First-principles data

Hf2TiS3Se3 (space group #8) by r2SCAN+D3(BJ) → cell parameter a 18.81 Å, b 3.620 Å, unit-cell edge length c 5.992 Å, density 6.007 g cm⁻³, mean nearest-neighbour distance 2.523 Å, conventional unit cell angle β 90.39 deg
Sr2Pd2In (space group P-1), Hg substituting for In, 1 in 6 by r2SCAN → cell parameter a 6.037 Å, b 6.044 Å, unit-cell edge length c 8.343 Å, mean distance between the dopant and its 4 nearest neighbours 2.851 Å, relative change in volume per atom -0.365 %
Ga3PAs2 (space group #156), Ga-site Zn (next to 3 As and 1 P), substitution level 1/12 by PBE → cell parameter a 3.992 Å, unit-cell edge length c 9.842 Å, mean distance between the dopant and its 4 nearest neighbours 2.430 Å, relative change in volume per atom -0.380 %
NbMoS2Se2 (space group #187), Se-site P, substitution level 1/8 by PBE+D3(BJ) → cell parameter a 3.269 Å, unit-cell edge length c 12.35 Å, mean distance between the dopant and its 3 nearest neighbours 2.425 Å, relative change in volume per atom -0.602 %
In3GaTeSe3 (space group #156), Se-site Br (site 3 of 3), substitution level 1/12 by PBE+D3(BJ) → cell parameter a 4.057 Å, unit-cell edge length c 16.54 Å, mean distance between the dopant and its 3 nearest neighbours 2.885 Å, relative change in volume per atom 0.824 %
TaW (space group Cmmm) by PBE → cell parameter a 3.240 Å, b 4.628 Å, unit-cell edge length c 4.541 Å, density 17.79 g cm⁻³, mean nearest-neighbour distance 2.789 Å, minimum interatomic distance 2.789 Å
CaMg2Sb2, (0001)-cut slab, ≈8-Å-thick layer by PBEsol → cell parameter a 4.643 Å, mean nearest-neighbour distance 2.855 Å, vertical height h between the lowest and highest atoms 4.993 Å
rocksalt vanadium carbide (space group #225) by PBE → cell parameter a 4.158 Å, density 5.817 g cm⁻³, mean nearest-neighbour distance 2.079 Å, minimum interatomic distance 2.079 Å [experiment: a = 4.16 Å, density = 5.8 g/cm³ (given as specific gravity)]
FeCoB2 (space group #11) by PBE → cell parameter a 3.956 Å, b 3.010 Å, unit-cell edge length c 5.272 Å, density 7.215 g cm⁻³, mean nearest-neighbour distance 1.958 Å, conventional unit cell angle β 90.69 deg
W2Mo2Se5Te3 (space group #156), Mo-site vanadium (site 1 of 2), substitution level 1/6 by PBE+D3(BJ) → cell parameter a 3.359 Å, unit-cell edge length c 26.04 Å, mean distance between the dopant and its 6 nearest neighbours 2.569 Å, relative change in volume per atom -0.368 %
YSc2N3 (space group #139), Sc-site Mg, substitution level 1/10 by PBEsol → cell parameter a 3.273 Å, unit-cell edge length c 13.80 Å, mean distance between the dopant and its 6 nearest neighbours 2.365 Å, relative change in volume per atom 0.013 %
HfZrTi2Si8 (space group #8), Ti-site vanadium, substitution level 1/4 by r2SCAN → cell parameter a 7.164 Å, b 7.205 Å, unit-cell edge length c 7.273 Å, mean distance between the dopant and its 10 nearest neighbours 2.640 Å, relative change in volume per atom -1.135 %
Nb4CN3 (space group Fmm2) by PBEsol → cell parameter a 5.692 Å, b 5.916 Å, unit-cell edge length c 10.24 Å
Na8Cu4Ti4S15Cl (space group P-6m2) by PBEsol → cell parameter a 8.032 Å, unit-cell edge length c 11.70 Å
Hf2CSn MAX phase (space group #194) by PBEsol → cell parameter a 3.300 Å, unit-cell edge length c 14.36 Å [experiment: a = 3.32, c = 14.39 Å (211 MAX phase)]
PtCu2 (space group P-3m1) by PBE → cell parameter a 2.699 Å, unit-cell edge length c 6.393 Å, density 13.27 g cm⁻³, mean nearest-neighbour distance 2.587 Å, minimum interatomic distance 2.533 Å